First-principles data

crystal & symmetry & case & functional & remark & result \\
\hline
MgO & No. 225 & Zr substitutional on Mg (ZrMg) & DD-RSH-CAM & less sure for a partly filled d or f shell; the host's gap may be too wide & (+2/+1) double donor level above the valence band 6.24 eV; (+2/+1) double donor level below the conduction band 2.28 eV; (+1/0) donor level above the valence band 7.27 eV; (+1/0) donor level below the conduction band 1.26 eV; (0/−1) acceptor level above the valence band 8.18 eV; (0/−1) acceptor level below the conduction band 0.35 eV \\
amorphous InGaZnO_x (In/Ga/Zn molar ratio 1/1/2) & - & O atom (bonded to 1 Ga and 2 Zn; 3.91 Å from the defect) at interstitial H (charge +1; as a hydroxyl; nearest metals In at 2.5 Å, In at 2.6 Å, Zn at 2.7 Å, In at 2.8 Å and Zn at 2.8 Å) & HSE06 on r²SCAN geometries & such values missed their lab check; a learned potential made the glass & C_Q(¹⁷O) 4.84 MHz \\
CuAl$_2$ & No. 140 & interstitial Cu (Cu$_\text{i}$) & PBEsol + defect scattering theory & not checked against measurements & orientationally averaged specific residual resistivity (dilute limit) 3.46 μΩ cm per at.% \\
bilayer of MoSSe (S-Mo-Se from the bottom) on MoSe2 sliding from AbA BcB to AbA CaC stacking & - & bottom-up stacking notation, uppercase anions, strained into a commensurate 1×1 cell & LDA & not checked against measurements & peak interlayer shear stress (out of AbA BcB stacking) 778 MPa \\
Ir$_4$Si$_5$ & No. 11 & DFT-r2SCAN optimised structure, b$_0$ < a$_0$ < c$_0$ & r²SCAN+SOC + Boltzmann transport with a constant mean free path & the same calculation in r2SCAN missed its lab check; so anisotropic that a polycrystal's value can lie far from the mean & apparent charge-carrier density from the modulus of the mean Hall constant at 295 K 1.39 ×10²² cm⁻³; Hall mobility at 295 K divided by the mean free path in nm 1.54 cm² V⁻¹ s⁻¹ \\
a-InGaZnO$_4$ & - & O atom (bonded to 4 In; to 3 In without the defect; 3.19 Å from the defect) at interstitial H (charge -1; as a hydroxyl; nearest metals Ga at 2.4 Å, In at 2.5 Å, In at 2.7 Å, In at 2.9 Å and In at 3.1 Å) & LAK on r²SCAN geometries & such values missed their lab check; a learned potential made the glass; metals trap two of the electrons, and in HSE06 such forms are almost never as stable as charge +1; includes a lasting rearrangement of the glass & C_Q(¹⁷O) 3.57 MHz \\
SiH$_3$⁻ formation from AsH(SiH$_3$) by gas-phase DEA with loss of neutral AsH & - & - & PBE0-D3(BJ)//ωB97X-D3(BJ) & not checked against measurements & thermodynamic threshold (T = 0 K) 1.28 eV \\
reaction Ti(N(CH3)2)(NH)* → Ti(HN(CH3)2)N* on N/Ti-terminated TiN(100) & - & - & rev-vdW-DF2 & this method puts whole depositions too far uphill & reaction energy at infinite separation of the adsorbed species 1.18 eV \\
Na/Y co-substituted wurtzite ZnO with cation-site fractions of 8.33% Na and 8.33% Y & - & zero stress, one Zn$_{40}$Na$_4$Y$_4$O$_{48}$ special quasirandom structure (SQS) & r²SCAN+rVV10 & not checked against measurements & longitudinal bulk acoustic wave velocity along the c axis, open circuit 5.85 km s⁻¹ \\
gaseous TaCl2Br3 & - & name: tribromodichlorotantalum & ωB97M-V without VV10//ωB97X-D3(BJ) & not checked against measurements & average static electronic dipole polarizability 20.7 Å³ \\
R-stacked bilayer of trigonal prismatic WSe$_2$ with the top-layer anions directly above the bottom-layer metal atoms & - & ε$_{biaxial}$ = -1%, registry given bottom first, anions in caps & HSE06 on r²SCAN+rVV10 geometries & not checked against measurements & calculated VBM–CBM gap 1.96 eV \\
ferromagnetic Ni(111) with one Ni atom at a depth of 2.0 Å replaced by Cl & - & - & rev-vdW-DF2 & - & h_Cl above the clean-surface top atomic plane -2.29 angstrom; Δr(Cl) relative to the lattice site 0.33 angstrom; nearest Cl–Ni separation 2.26 angstrom; Cl Bader charge -0.48 e; change in the slab's magnetic moment -0.9 μB; maximum host-atom displacement Δr$_{max}$ 0.15 angstrom \\
aqueous ionization of [Ru(C$_4$H$_4$O$_6$)(H$_2$O)$_4$]⁺ to [Ru(C$_4$H$_3$O$_6$)(H$_2$O)$_3$] and H⁺ accompanied by H$_2$O loss & - & ligand, in any protonation state: L-tartrate & LC-ωPBE-D3(BJ)/SMD//B3LYP-D4 with no outer waters and a literature proton hydration energy & the same calculation in ωB97M-V/SMD missed its lab check; the method's mean absolute error on like measurements is 4.1 log units & pK_a at 25 °C -2.1 \\
clean C54-TiSi$_2$(001) with adsorbed COS & - & non-dissociative adsorption, θ = 0.64 nm⁻² & r²SCAN+rVV10 & partly dissociated, with a bond stretched by over 18%; the thin slab distorts; the surface is metastable, as it has a lower form & largest adsorption-induced change in C-O bond length 0.156 angstrom \\
freestanding (010)-oriented HfO$_2$ thin film 6 cation layers thick, cut from the ferroelectric orthorhombic Pca2_1 phase & - & polar c axis, 1 NH substituting for O per face in a 26 Å² surface cell & r²SCAN+rVV10 & not checked against measurements & mean bond length in cation plane 1 from each surface, averaged over both sides 2.093 angstrom; mean bond length in cation plane 2 from each surface, averaged over both sides 2.106 angstrom; mean bond length in cation plane 3 from each surface, averaged over both sides 2.131 angstrom \\
aqueous cleavage of the Si-O bond of SiF3-OSO2OH (a cluster model of SiO2 in sulfuric acid) by F⁻ & - & 3 added explicit waters, c(etchant) = 1 mol/L, along the associative path & ωB97M-V/C-PCM//B3LYP-D4 & this method missed its lab check; the change with temperature is unreliable & common logarithm of the transition-state theory (TST) rate per bond per second in 1 molar etchant at 80 °C 10.1 \\
the reaction AlH3(N(CH3)3)* → AlH2(N(CH3)3)* + H* on Al/Sc-terminated Al3Sc(111) precovered with 6.9 Cl per nm² & - & 1.16 nm² cell & RPBE//rev-vdW-DF2 & an adsorbed state may be short-lived; it may split as it lands & intrinsic activation energy of the surface step, from the adsorbed reactant 0.29 eV \\
α-cristobalite SiO2(101) with 4.9 single silanols per nm² & - & reaction O-Hf(NEtMe)3* + H2Se → O-Hf(NEtMe)2(SeH)* + HNEtMe (co-reactant's ligand exchange; following O-H* + Hf(NEtMe)4 → O-Hf(NEtMe)3* + HNEtMe; the grafted Hf is bonded to one O and one OH of the surface), 1.63 nm² cell & transition-state theory on r²SCAN+rVV10 & this method missed its lab check on barriers; a lower path may exist & log₁₀ of the first-order rate constant for reaction from the adsorbed state, in s⁻¹, at 300 °C 7.6; log₁₀ of the first-order rate constant for reaction from the adsorbed state, in s⁻¹, at 400 °C 8.3 \\
hydrogenated amorphous silicon carbonitride (SiCN:H) with 39% H (modelled as Si36N22C28H54) & - & one CO2 molecule & transition-state theory on r²SCAN on r²SCAN+rVV10 geometries & not checked against measurements; the glass is a bond-switching model; for the intact gas, which may also react with the glass; uncertain by an order of magnitude or more; a real film may be far more permeable; in some cells the top is approximate, as no saddle converged & log10 of the permeability coefficient in mol/(m·s·Pa) at infinite dilution and 200 °C, median over 5 simulation cells -20.9; log10 of the permeability coefficient in mol/(m·s·Pa) at infinite dilution and 400 °C, median over 5 simulation cells -19.3 \\
zb-Al$_{0.67}$Sc$_{0.33}$N with 6.25% of the cations replaced by Zn and 2.08% of the N sites left vacant for charge compensation & - & zero stress, one Al$_{29}$Sc$_{16}$Zn$_3$N$_{47}$ special quasirandom structure (SQS) & LDA & not checked against measurements & a 4.504 angstrom \\
CuCl$_2$ (001) surface & - & top Cu atom (originally bonded to 4 Cl) carrying 2 HCOO (the surface has 2 Cl fewer), in-plane supercell area: 1.67 nm2 & r²SCAN+rVV10 & a lower magnetic state may exist; a state may be metastable & Cu Bader charge 1.13 e; Q$_{Bader}$(ligands, total) -1.21 e; Δz of the Cu atom (positive outward) 0.00 angstrom; shortest Cu–surface bond length 2.25 angstrom; remaining back-bond count of the Cu atom to the surface 2 \\
Zn/Nb co-substituted wurtzite GaN with cation-site fractions of 33.3% Zn and 16.7% Nb & - & fully relaxed, one Ga$_{24}$Zn$_{16}$Nb$_8$N$_{48}$ SQS, uniform switching through the layered hexagonal (P6_3/mmc) structure & r2SCAN & the same calculation in r2SCAN+rVV10 missed its lab check; real films switch at far lower fields & intrinsic E$_c$ from the steepest slope of the path (forward) 18.9 MV/cm; homogeneous-switching coercive field from the path's steepest slope, backward 23.0 MV/cm \\
3-cation-layer free-standing (110) slab of α-PbO$_2$-structured GeO$_2$ (Pbcn) & - & Miller indices referred to a 4.3 × 5.3 × 4.8 Å cell, clean surface & r²SCAN+rVV10 & not checked against measurements & separation of cation layers 1 and 2 (layer 1 outermost, mean of the two faces) 3.312 angstrom \\
Cu$_2$O(100) with 5.6 bridging OH per 100 Å² (model for the native oxide on copper) & - & reaction O-H* + Hf(NMe2)4 → O-Hf(NMe2)3* + HNMe2 (Hf(NMe2)4 = tetrakis(dimethylamido)hafnium) at a full inhibitor layer of butylphosphonic acid (bound by BuPO3H2 + OH* → PC4H10O3* + H2O; 5.6 per nm²), less one molecule per cell,, 1.43 nm² periodic slab model & HSE06-D3(BJ)//r²SCAN+rVV10 & not checked against measurements; a surface atom is drawn up, over an unknown barrier; from a constrained structure, not a true saddle; the reference layer relaxed to a lower form & apparent barrier (transition state vs. separated reactants) 6.88 eV; E$_a$ from the adsorbed state 7.61 eV \\